Computed values

formula, space group, functional, result
Fe3Pd4, C2/m, DFT-r2SCAN, elastic tensor component C11 247 GPa; elastic tensor component C12 146 GPa; elastic tensor component C13 126 GPa; elastic tensor component C22 220 GPa; elastic tensor component C23 175 GPa; elastic tensor component C33 223 GPa
Ni-Ir-Ga compound NiIrGa, #156, DFT-r2SCAN, elastic tensor component C11 365 GPa; elastic tensor component C12 190 GPa; elastic tensor component C13 147 GPa; elastic tensor component C33 390 GPa; elastic tensor component C44 48.0 GPa; elastic tensor component C14 -53.0 GPa
ScYO2Te, #11, DFT-r2SCAN, elastic tensor component C11 139 GPa; elastic tensor component C12 40.7 GPa; elastic tensor component C13 61.6 GPa; elastic tensor component C22 176 GPa; elastic tensor component C23 65.1 GPa; elastic tensor component C33 181 GPa
VRhIrPt, Pmmm, DFT-r2SCAN, elastic tensor component C11 460 GPa; elastic tensor component C12 216 GPa; elastic tensor component C13 199 GPa; elastic tensor component C22 451 GPa; elastic tensor component C23 192 GPa; elastic tensor component C33 477 GPa
Eu4B4O11F2, C2/c, DFT-r2SCAN, elastic tensor component C11 238 GPa; elastic tensor component C12 80.6 GPa; elastic tensor component C13 83.7 GPa; elastic tensor component C22 238 GPa; elastic tensor component C23 113 GPa; elastic tensor component C33 252 GPa
Ag3Y2SbSe6, #12, DFT-r2SCAN, elastic tensor component C46 9.3 GPa
YPSe, #62, DFT-r2SCAN, elastic tensor component C44 38.8 GPa; elastic tensor component C55 39.5 GPa; elastic tensor component C66 43.1 GPa
Ba3RhGa3, C2/m, DFT-r2SCAN, elastic tensor component C46 2.2 GPa